Computed values

orthorhombic MoPdPt [Cmmm] was studied in EAM (force field), where its bulk modulus equals 177 GPa. tetragonal La2Li3AlGe4 [P-4m2] was studied in PET-OMat-S (machine-learned potential), where its lowest optical phonon at the zone centre (negative if imaginary) equals -80.40 cm⁻¹. Within MACE-MPA-0 (machine-learned potential), tetragonal Hf5MoCu2 [I4/mmm] is found to have a volume of 18.9 Å³/atom. triclinic Zn6S2Te3Se [P1] was studied in DFT (r2SCAN), where its volume equals 24.3 Å³/atom. triclinic Rb2Sb2OSe3 [P1] was studied in DFT (PBEsol), where its lowest optical phonon at the zone centre (negative if imaginary) equals 33.18 cm⁻¹, its mean electronic relative permittivity equals 5.273 and its long-wavelength refractive index (mean over directions) equals 2.296. AuLi2 [Pnma] was studied in PET-OMAD-S (machine-learned potential), where its energy of formation equals -0.42 eV/atom. Within r2SCAN+D4, triclinic C7H7IN2S [P-1] (at 2 GPa) is found to have a hole mass (harmonic mean over directions) of 1.977 m_e. Ge4SSe3 [P4/mmm] was studied in DFT (PBEsol), where its shear modulus (Hill average) equals 49.88 GPa, its Young's modulus (Hill average) equals 120.3 GPa, its elastic constant C11 equals 131.8 GPa, its elastic constant C12 equals 65.07 GPa, its elastic constant C13 equals 7.23 GPa and its elastic constant C33 equals 190.1 GPa. monoclinic Mo2WIn3O12 [C2/m] was studied in DFT (PBEsol), where its calculated band gap equals 0.16 eV. trigonal KAgPtF6 [P312] (+1% biaxial strain in the (0001) plane) was studied in DFT (r2SCAN), where its calculated band gap equals 2.38 eV. Within DFT (r2SCAN), monoclinic PbZnSeTe [P2/m] is found to have an energy of formation of -0.42 eV/atom. monoclinic KO3Cl was studied in DFT (PBEsol), where its energy of formation equals -0.85 eV/atom. When it is measured, the formation enthalpy is -93.5 kcal/mol (monoclinic, 298 K).